Compound & System & Method & Remark & Initial-state In 1s binding energy relative to the average for indium in the defect-free film [eV] & Initial-state In 1s core-level shift (CLS) from the same atom's binding energy in the pristine structure [eV] \\
\hline
non-crystalline In-Ga oxide of metal composition In:Ga = 3:1 & In atom (bonded to 5 O; 3.11 Å from the defect) at interstitial H (charge +1; as a hydroxyl; nearest metals In at 2.6 Å, Ga at 2.6 Å, Ga at 2.7 Å, In at 2.9 Å and In at 2.9 Å) & DFT-r2SCAN & not checked against measurements; a learned potential made the glass; without the cell's charged background, about 0.2 eV higher per unit of positive charge; with the core hole its sign may differ & 0.34 & 0.17 \\